Computed values

a free-standing (100) film of 6 cation layers cut from polar orthorhombic (Pca21) Hf0.5Zr0.5O2 (polar axis c, Hf and Zr in alternate planes, with 2 H2O taken up on each face per 26 Å² cell) was studied in LDA on r²SCAN+rVV10 geometries (remark: not checked against measurements), where its energy measured from the monoclinic (P21/c) bulk and a reservoir of free H₂O at 0 K equals -73.3 meV per cation and its energy of the parent bulk crystal relative to the bulk monoclinic (P21/c) phase equals 43.3 meV per cation.
Within LDA on r²SCAN+rVV10 geometries, a free-standing (010) slab of polar orthorhombic (Pca21) HfO₂ with 6 cation layers (polar axis along c, 3 H₂O adsorbed on each surface per 26 Å² cell) (remark: not checked against measurements) is found to have an energy measured from the monoclinic (P21/c) bulk and a reservoir of free H₂O at 0 K of -244.3 meV per cation and an energy of the parent bulk crystal relative to the bulk monoclinic (P21/c) phase of 48.6 meV per cation.
a free-standing ZrO₂ slab (parent phase: tetragonal P42/nmc, orientation: (101), cation layers: 2) (top and bottom surfaces each with 4 H₂O added per 45 Å², Miller indices of the 3.6 × 3.6 × 5.2 Å cell) was studied in HSE06 on r²SCAN+rVV10 geometries (remark: not checked against measurements), where its energy measured from the monoclinic (P21/c) bulk and a reservoir of free H₂O at 0 K equals -55.8 meV per cation and its energy of the parent bulk crystal relative to the bulk monoclinic (P21/c) phase equals 95.3 meV per cation.